First-principles data

[DFT-r2SCAN] Pt2SrB2C [I4/mmm] (remark: metallic, and in good metals electrons carry most of the heat): electronic contribution to the thermal conductivity at 300 K (Wiedemann–Franz law) = 46 W m-1 K-1, ratio of bulk to shear moduli (K/G) = 2.34, longitudinal elastic wave velocity (vl) = 5.17 km s⁻¹, transverse elastic wave velocity vt = 2.70 km s⁻¹, Debye sound velocity vD = 3.02 km s⁻¹, characteristic Debye temperature Θ = 378 K, minimum lattice thermal conductivity κ_min = 1.0 W m-1 K-1
[DFT-r2SCAN] Y-Pd-Al compound Y3PdAl5 [P-62m] (remark: metallic, and in good metals electrons carry most of the heat): electronic contribution to the thermal conductivity at 300 K (Wiedemann–Franz law) = 31 W m-1 K-1, ratio of bulk to shear moduli (K/G) = 1.37, longitudinal elastic wave velocity (vl) = 6.21 km s⁻¹, transverse elastic wave velocity vt = 3.78 km s⁻¹, Debye sound velocity vD = 4.18 km s⁻¹, characteristic Debye temperature Θ = 453 K, minimum lattice thermal conductivity κ_min = 1.0 W m-1 K-1
[DFT-r2SCAN] La3Pt2CuIn3 [P-62m] (remark: metallic, and in good metals electrons carry most of the heat): electronic contribution to the thermal conductivity at 300 K (Wiedemann–Franz law) = 18 W m-1 K-1, ratio of bulk to shear moduli (K/G) = 2.38, longitudinal elastic wave velocity (vl) = 3.74 km s⁻¹, transverse elastic wave velocity vt = 1.94 km s⁻¹, Debye sound velocity vD = 2.17 km s⁻¹, characteristic Debye temperature Θ = 225 K, minimum lattice thermal conductivity κ_min = 0.51 W m-1 K-1
[DFT-r2SCAN] LaNiGe3 [I4mm] (remark: metallic, and in good metals electrons carry most of the heat): electronic contribution to the thermal conductivity at 300 K (Wiedemann–Franz law) = 49 W m-1 K-1, ratio of bulk to shear moduli (K/G) = 1.89, longitudinal elastic wave velocity (vl) = 4.79 km s⁻¹, transverse elastic wave velocity vt = 2.67 km s⁻¹, Debye sound velocity vD = 2.97 km s⁻¹, characteristic Debye temperature Θ = 332 K, minimum lattice thermal conductivity κ_min = 0.80 W m-1 K-1
[DFT-r2SCAN] Zr-Zn-Ga compound Zr2Zn3Ga3 [Pmmm] (remark: metallic, and in good metals electrons carry most of the heat): electronic contribution to the thermal conductivity at 300 K (Wiedemann–Franz law) = 74 W m-1 K-1, ratio of bulk to shear moduli (K/G) = 1.44, longitudinal elastic wave velocity (vl) = 5.41 km s⁻¹, transverse elastic wave velocity vt = 3.25 km s⁻¹, Debye sound velocity vD = 3.60 km s⁻¹, characteristic Debye temperature Θ = 421 K, minimum lattice thermal conductivity κ_min = 1.0 W m-1 K-1
[DFT-r2SCAN] CaIr2Ge2 (calcium iridium germanide) [I4/mmm] (remark: metallic, and in good metals electrons carry most of the heat): electronic contribution to the thermal conductivity at 300 K (Wiedemann–Franz law) = 47 W m-1 K-1, ratio of bulk to shear moduli (K/G) = 1.75, longitudinal elastic wave velocity (vl) = 4.68 km s⁻¹, transverse elastic wave velocity vt = 2.67 km s⁻¹, Debye sound velocity vD = 2.96 km s⁻¹, characteristic Debye temperature Θ = 337 K, minimum lattice thermal conductivity κ_min = 0.81 W m-1 K-1
[DFT-r2SCAN] IrLaGe2Si [I4mm] (remark: metallic, and in good metals electrons carry most of the heat): electronic contribution to the thermal conductivity at 300 K (Wiedemann–Franz law) = 31 W m-1 K-1, ratio of bulk to shear moduli (K/G) = 1.90, longitudinal elastic wave velocity (vl) = 4.77 km s⁻¹, transverse elastic wave velocity vt = 2.66 km s⁻¹, Debye sound velocity vD = 2.96 km s⁻¹, characteristic Debye temperature Θ = 328 K, minimum lattice thermal conductivity κ_min = 0.78 W m-1 K-1
[DFT-r2SCAN] Sc3PdAl3Si2 (scandium palladium aluminum silicide) [P-62m] (remark: metallic, and in good metals electrons carry most of the heat): electronic contribution to the thermal conductivity at 300 K (Wiedemann–Franz law) = 18 W m-1 K-1, ratio of bulk to shear moduli (K/G) = 1.48, longitudinal elastic wave velocity (vl) = 7.30 km s⁻¹, transverse elastic wave velocity vt = 4.35 km s⁻¹, Debye sound velocity vD = 4.81 km s⁻¹, characteristic Debye temperature Θ = 557 K, minimum lattice thermal conductivity κ_min = 1.3 W m-1 K-1
[DFT-r2SCAN] Zr2AlN (zirconium aluminum nitride) [R-3m] (remark: metallic, and in good metals electrons carry most of the heat): κe at 300 K (Wiedemann–Franz, PBEsol) = 27 W m-1 K-1, ratio of bulk to shear moduli (K/G) = 1.69, longitudinal elastic wave velocity (vl) = 6.79 km s⁻¹, transverse elastic wave velocity vt = 3.91 km s⁻¹, Debye sound velocity vD = 4.34 km s⁻¹, characteristic Debye temperature Θ = 508 K, minimum lattice thermal conductivity κ_min = 1.3 W m-1 K-1
[DFT-r2SCAN] Y-Ag-In compound YAgIn5 [P4/mmm] (remark: metallic, and in good metals electrons carry most of the heat): electronic contribution to the thermal conductivity at 300 K (Wiedemann–Franz law) = 36 W m-1 K-1, ratio of bulk to shear moduli (K/G) = 3.16, longitudinal elastic wave velocity (vl) = 3.35 km s⁻¹, transverse elastic wave velocity vt = 1.58 km s⁻¹, Debye sound velocity vD = 1.78 km s⁻¹, characteristic Debye temperature Θ = 182 K, minimum lattice thermal conductivity κ_min = 0.43 W m-1 K-1
[DFT-r2SCAN] OsB2 [P63/mmc] (remark: metallic, and in good metals electrons carry most of the heat): electronic contribution to the thermal conductivity at 300 K (Wiedemann–Franz law) = 15 W m-1 K-1, ratio of bulk to shear moduli (K/G) = 1.70, longitudinal elastic wave velocity (vl) = 6.82 km s⁻¹, transverse elastic wave velocity vt = 3.92 km s⁻¹, Debye sound velocity vD = 4.35 km s⁻¹, characteristic Debye temperature Θ = 622 K, minimum lattice thermal conductivity κ_min = 1.9 W m-1 K-1; vs measured: OsB2 (Pmmn): Debye temperature = 550 K
[DFT-r2SCAN] Ta-W-Ir compound TaWIr6 [P-6m2] (remark: metallic, and in good metals electrons carry most of the heat): electronic contribution to the thermal conductivity at 300 K (Wiedemann–Franz law) = 50 W m-1 K-1, ratio of bulk to shear moduli (K/G) = 1.75, longitudinal elastic wave velocity (vl) = 5.47 km s⁻¹, transverse elastic wave velocity vt = 3.12 km s⁻¹, Debye sound velocity vD = 3.47 km s⁻¹, characteristic Debye temperature Θ = 422 K, minimum lattice thermal conductivity κ_min = 1.1 W m-1 K-1
[DFT-r2SCAN] Sn4Zr8CN3 [P-3m1] (remark: metallic, and in good metals electrons carry most of the heat): electronic contribution to the thermal conductivity at 300 K (Wiedemann–Franz law) = 34 W m-1 K-1, ratio of bulk to shear moduli (K/G) = 1.82, longitudinal elastic wave velocity (vl) = 5.81 km s⁻¹, transverse elastic wave velocity vt = 3.28 km s⁻¹, Debye sound velocity vD = 3.64 km s⁻¹, characteristic Debye temperature Θ = 418 K, minimum lattice thermal conductivity κ_min = 1.0 W m-1 K-1
[DFT-r2SCAN] Mo3Ti3Ge2Si [P-62m] (remark: metallic, and in good metals electrons carry most of the heat): electronic contribution to the thermal conductivity at 300 K (Wiedemann–Franz law) = 6.5 W m-1 K-1, ratio of bulk to shear moduli (K/G) = 2.28, longitudinal elastic wave velocity (vl) = 6.36 km s⁻¹, transverse elastic wave velocity vt = 3.35 km s⁻¹, Debye sound velocity vD = 3.74 km s⁻¹, characteristic Debye temperature Θ = 448 K, minimum lattice thermal conductivity κ_min = 1.2 W m-1 K-1
[DFT-r2SCAN] SrMgAuSi2 [I-4m2] (remark: metallic, and in good metals electrons carry most of the heat): electronic contribution to the thermal conductivity at 300 K (Wiedemann–Franz law) = 54 W m-1 K-1, ratio of bulk to shear moduli (K/G) = 1.43, longitudinal elastic wave velocity (vl) = 4.93 km s⁻¹, transverse elastic wave velocity vt = 2.96 km s⁻¹, Debye sound velocity vD = 3.28 km s⁻¹, characteristic Debye temperature Θ = 357 K, minimum lattice thermal conductivity κ_min = 0.81 W m-1 K-1
[DFT-r2SCAN] Pd-Pt-Ag-In compound PdPtAgIn [Pmmm] (remark: metallic, and in good metals electrons carry most of the heat): electronic contribution to the thermal conductivity at 300 K (Wiedemann–Franz law) = 82 W m-1 K-1, ratio of bulk to shear moduli (K/G) = 2.76, longitudinal elastic wave velocity (vl) = 4.19 km s⁻¹, transverse elastic wave velocity vt = 2.07 km s⁻¹, Debye sound velocity vD = 2.32 km s⁻¹, characteristic Debye temperature Θ = 271 K, minimum lattice thermal conductivity κ_min = 0.71 W m-1 K-1